Computed values

Al3NiIr2Ti3 (P-62m)
functional: BLYP
ΔE_f: -0.85 eV/atom